Calculated properties

Formula & Space group & System & Functional & Remark & Result \\
\hline
AgAl$_{2}$Te$_{4}$ & P-42m & - & HSE06 & without LO-TO splitting & top optical phonon 347 cm-1 \\
Rb$_{3}$TlNa$_{2}$Li$_{2}$Te$_{4}$ & Fmm2 & - & HSE06 & - & theoretical band gap 2.75 eV \\
Ca$_{6}$Ga$_{2}$O & Fm-3m & - & r2SCAN+D3(BJ)-ATM & - & volume 25.2 Å³/atom \\
VNi$_{3}$Si$_{2}$ & P-6m2 & - & r²SCAN & - & energy of formation -0.26 eV/atom \\
Cu2CdSnTe4 & I-42m & -1.5% uniaxial strain along [100] & HSE06 & - & theoretical band gap 0.63 eV \\
NiCuSn & Imma & at 4.5 GPa & HSE06 & - & density of states within about 0.2 eV of the Fermi level 0.327 states/eV per atom \\
MoW$_{6}$ & C2/m & at 6 GPa & WC & - & density of states within about 0.2 eV of the Fermi level 0.487 states/eV per atom \\
Cs$_{2}$Na$_{2}$HfSe$_{4}$ & C222 & - & GGA-PBEsol & without LO-TO splitting & top optical phonon 257 cm-1 \\